Computed values

## tetragonal RuCuAl2 (space group P4/mmm, no. 123)
r²SCAN results
absorption of a small sphere in water (400 to 700 nm): 19 μm²/μm³
absorption of a small sphere in water (700 to 1350 nm): 7.7 μm²/μm³